Simulation summary

At the LDA level, the barium strontium indium oxide BaSrIn4O8 (Pm, monoclinic) (remark: doubtful: it includes the strain energy of another functional's geometry) shows an energy relative to the composition-weighted average of BaIn2O4 and SrIn2O4 in their P21/m forms of 6.280 meV per atom.